- tetragonal SrGeP2 (space group #122): PBEsol (remark: without LO-TO splitting) highest optical phonon frequency at Γ 389 1/cm
- rhombohedral Pb3SnSe4 (space group #166), (0001) in-plane biaxial strain of -2%: r²SCAN (remark: without LO-TO splitting) highest optical phonon frequency at Γ 162 1/cm
- CaF2-type CoSi2: HSE06 (remark: without LO-TO splitting) highest optical phonon frequency at Γ 350 1/cm
- tetragonal CsSrH2F (space group #123): PBEsol (remark: without LO-TO splitting) highest optical phonon frequency at Γ 1049 1/cm
- fct CoPt: EAM (force field) (remark: without LO-TO splitting) highest optical phonon frequency at Γ 245 1/cm
- In5GaP2Bi4 (space group C2), on the lattice of In5GaAs2Bi4: PBEsol (remark: without LO-TO splitting) highest optical phonon frequency at Γ 282 1/cm
- tetragonal MgAg2SiS4 (space group #82): PBEsol (remark: without LO-TO splitting) highest optical phonon frequency at Γ 488 1/cm
- tetragonal BaCdAu2Ga (space group #119): PBEsol (remark: without LO-TO splitting) highest optical phonon frequency at Γ 144 1/cm